First-principles data

When Si$_2$Cl$_6$ at the Si-terminated (111) surface of CoSi$_2$ precovered by 3.4 acac per nm² (1.49 nm² cell, acac: acetylacetonate) is calculated with optB88-vdW//rev-vdW-DF2 (remark: the same calculation in rev-vdW-DF2 missed its lab check on clean surfaces; the surface itself rearranges; the layer rearranges into a lower form than its reference; the layer has a lower arrangement that the search missed; the clean surface's cell may differ in width), the adsorption energy penalty vs. the clean surface (positive = weaker binding) is 0.00 eV.
When NH$_2$ on Mo(110) in the presence of preadsorbed acac (1.7 ligands/nm²) (1.75 nm² cell, acac: acetylacetonate) is calculated with rev-vdW-DF2 (remark: this method missed its lab check on clean surfaces; the search may have missed a lower arrangement of the layer; the clean surface's cell may differ in width), the adsorption energy penalty vs. the clean surface (positive = weaker binding) is 0.02 eV.
When Mo(CO)6 adsorbed on Si-terminated tetragonal MoSi2(112) precovered with 3.6 N(CH3)2 per nm² (1.65 nm² cell) is calculated with optB88-vdW//rev-vdW-DF2 (remark: the same calculation in rev-vdW-DF2 missed its lab check on clean surfaces; an adsorbed state may be short-lived; it binds differently on the clean surface), the adsorption energy penalty vs. the clean surface (positive = weaker binding) is 0.04 eV.
We ran r²SCAN+rVV10//rev-vdW-DF2 on SiH3 adsorbed on Si-terminated tetragonal WSi2(112) precovered with 12.9 O per nm² (1.24 nm² cell) (remark: the same calculation in rev-vdW-DF2 missed its lab check on clean surfaces; the surface itself rearranges; an adsorbed state may be short-lived; may include a further rebuilding of the surface) and found that its adsorption energy penalty vs. the clean surface (positive = weaker binding) is 0.72 eV.
We ran optB88-vdW//rev-vdW-DF2 on Rh(acac)(CO)$_2$ on Si-covered Rh(211) at 4.5 Si per nm² (1.78 nm² cell, acac: acetylacetonate) (remark: the same calculation in rev-vdW-DF2 missed its lab check on clean surfaces; an adsorbed state may be short-lived) and found that its adsorption energy penalty vs. the clean surface (positive = weaker binding) is 0.63 eV.
When CH$_2$CH$_2$I(ad) on an Ir(111) slab preloaded with 1.9 C5H4Et groups per nm² (1.61 nm² cell) is calculated with optB88-vdW//rev-vdW-DF2 (remark: the same calculation in rev-vdW-DF2 missed its lab check on clean surfaces; the clean surface's cell may differ in width), the adsorption energy penalty vs. the clean surface (positive = weaker binding) is 0.22 eV.
We ran optB88-vdW//rev-vdW-DF2 on AlCl3 adsorbed on Al-terminated RuAl(100) precovered with 2.5 Me-amd per nm² (1.61 nm² cell, Me-amd: N,N'-dimethylacetamidinate) (remark: the same calculation in rev-vdW-DF2 missed its lab check on clean surfaces; the layer rearranges into a higher form than its reference, and a lower one may exist; the clean surface's cell may differ in width) and found that its adsorption energy penalty vs. the clean surface (positive = weaker binding) is 0.05 eV.
When AlI3 adsorbed on Al-terminated θ-CuAl2(001) precovered with 8.2 Cl per nm² (1.46 nm² cell) is calculated with rev-vdW-DF2 (remark: this method missed its lab check on clean surfaces; the surface itself rearranges; the layer rearranges into a higher form than its reference, and a lower one may exist; an adsorbed state may be short-lived; it binds differently on the clean surface), the adsorption energy penalty vs. the clean surface (positive = weaker binding) is 1.15 eV.
When TiCpCl3 adsorbed on Al-terminated γ-TiAl(110) precovered with 6.6 H per nm² (1.37 nm² cell) is calculated with rev-vdW-DF2 (remark: this method missed its lab check on clean surfaces; the layer rearranges into a lower form than its reference; it binds differently on the clean surface), the adsorption energy penalty vs. the clean surface (positive = weaker binding) is -0.83 eV.
When Co(CO)$_3$(NO) adsorbed on (110)-oriented, Al/Co-terminated CoAl after prior adsorption of 4.4 CH$_3$ per nm² (0.91 nm² cell) is calculated with rev-vdW-DF2 (remark: this method missed its lab check on clean surfaces; the layer rearranges into a higher form than its reference, and a lower one may exist; an adsorbed state may be short-lived), the adsorption energy penalty vs. the clean surface (positive = weaker binding) is 0.44 eV.
When SiH2I2 adsorbed on Co/Si-terminated CoSi(100) precovered with 1.9 (EtCp) per nm² (1.56 nm² cell) is calculated with rev-vdW-DF2 (remark: this method missed its lab check on clean surfaces; it may split as it lands; an adsorbate has partly split; an adsorbed state may be short-lived; the clean surface's cell may differ in width), the adsorption energy penalty vs. the clean surface (positive = weaker binding) is 0.14 eV.
When CH$_2$CH$_2$OH on Ru(0001) precovered with C8H12 (1,5-cyclooctadiene) at 1.3 per nm² (1.59 nm² cell, cod: 1,5-cyclooctadiene) is calculated with rev-vdW-DF2 (remark: this method missed its lab check on clean surfaces; the clean surface's cell may differ in width), the adsorption energy penalty vs. the clean surface (positive = weaker binding) is 0.24 eV.
We ran rev-vdW-DF2 on H$_2$ adsorbed on Al-terminated Al$_3$Ta(110) precovered with 15.8 Ta per nm² (1.4 nm² cell) (remark: this method missed its lab check on clean surfaces; an adsorbed state may be short-lived; it may split as it lands; it binds differently on the clean surface) and found that its adsorption energy penalty vs. the clean surface (positive = weaker binding) is -0.34 eV.
We ran RPBE//rev-vdW-DF2 on atomic H adsorbed on Al/Sc-terminated Al3Sc(111) precovered with 2.5 (MeCp) per nm² (2.03 nm² cell) (remark: the same calculation in rev-vdW-DF2 missed its lab check on clean surfaces; the surface itself rearranges; may include a further rebuilding of the surface; the clean surface's cell may differ in width) and found that its adsorption energy penalty vs. the clean surface (positive = weaker binding) is 0.07 eV.
We ran r²SCAN+rVV10//rev-vdW-DF2 on MoI$_4$ on Si-terminated Mo$_3$Si(110) with 3.7 preadsorbed N(CH$_3$)$_2$ per nm² (1.35 nm² cell) (remark: the same calculation in rev-vdW-DF2 missed its lab check on clean surfaces; the layer rearranges into a higher form than its reference, and a lower one may exist; it may split as it lands; the search may have missed a lower arrangement of the layer) and found that its adsorption energy penalty vs. the clean surface (positive = weaker binding) is 2.03 eV.
When Si3H8 adsorbed on Ni-terminated δ-Ni2Si(100) (axes b < a < c) precovered with 13.4 Si per nm² (1.05 nm² cell) is calculated with rev-vdW-DF2 (remark: this method missed its lab check on clean surfaces; an adsorbate has partly split; it may split as it lands; it binds differently on the clean surface), the adsorption energy penalty vs. the clean surface (positive = weaker binding) is 2.88 eV.